DFT results

- Nb1 Ta1 V1 W1 (F-43m): PBEsol volume 16 Å³ per atom
- Bi1 In1 Sn1 (I4mm): PET-OMat-S (machine-learned potential) volume 30 Å³ per atom